According to DFT-PBEsol, a neutral scandium vacancy defect (Vac<sub>Sc</sub>) (14-fold site) in orthorhombic Sc<sub>6</sub>ZnAl<sub>5</sub> (Cmmm) (36-atom cell, from the pure elements) has a defect formation energy of 1.83 eV.